Calculated properties

At the HSE12 level, AgGaSe2 [P-4m2] (+0.8% uniaxial strain along [110]) shows a computed minimum direct band gap of 1.242 eV. In experiments on unstrained AgGaSe2 (I-42d), the band gap is 1.83 eV (direct).

According to r²SCAN, Li2MgBrCl3 [Amm2] has a mean electronic dielectric constant ε∞ of 2.859 and a polarization-averaged long-wavelength refractive index of 1.691.

At the HSE06 level, BeHg4Se5 [I-4] (+2% (001) biaxial strain) shows a computed bandgap energy of 0.50 eV.

According to r²SCAN, TiTaMnNi [F-43m] (-1% biaxial strain in the (001) plane) has an average DOS within approximately ±0.2 eV of the Fermi level of 1.092 states/eV per atom, an average vF of 2.850 10⁵ m/s, an elastic strain energy of 2.200 meV atom⁻¹ and an average in-plane stress (σxx + σyy)/2 (tensile > 0) of -2.534 GPa.

According to rVV10, Pt2S2SeTe [Pm] (remark: without LO-TO splitting) has a highest-frequency Γ mode without LO–TO splitting of 277 cm-1.

At the r²SCAN level, Ga7NAs6 [R3] shows a volume per atom of 20.7 Å^3/atom.

At the SevenNet-0 (machine-learned potential) level, Cu2CdTiSTe3 [Cm] shows an incompressibility of 44 GPa.

At the r²SCAN level, Ta2NbOs3Rh6 [C2/m] shows a volume per atom of 14.6 Å^3/atom.

At the r²SCAN50 level, B5N2P2As [I-4m2] (uniaxially strained by -3% along [001], zero transverse strain) shows a computed bandgap energy of 3.35 eV.

At the r²SCAN level, Cu3Sc2AlO6 [C2/m] shows a direction-averaged lattice contribution to the thermal conductivity at 300 K of 18.09 W/m-K and an average κL at 300 K (isotopically pure) of 18.27 W/m-K.

At the PBE0 level, Sr2AuSb [Fm-3m] shows a computed bandgap energy of 1.40 eV.

At the EV93 level, CaLa2TiO6 [R3] shows a mean electronic dielectric constant ε∞ of 4.901, a polarization-averaged long-wavelength refractive index of 2.214 and an extraordinary minus ordinary refractive index of -0.084.

At the r²SCAN level, LaTiTaO6 [P-31c] (+0.5% biaxial strain in the (0001) plane) shows a volume per atom of 13.6 Å^3/atom.

At the PET-OMAD-S (machine-learned potential) level, Ta3NbCN3 [Pm] shows an E_f of -1.13 eV per atom.

At the r²SCAN level, brookite TiO2 [Pbca] (+0.8% uniaxial strain along [001]) shows a longest O–neighbour distance in the first coordination sphere of 2.073 Å and a mean ε_trans of -0.227 %.

At the SevenNet-l3i5+D3(BJ) (machine-learned potential) level, In2Ga4PAs5 [Pmm2] (uniaxially strained by -3.6% along [001], zero transverse strain) shows an elastic strain energy of 8.721 meV atom⁻¹ and an axial stress under uniaxial loading (tensile positive) of -3.219 GPa.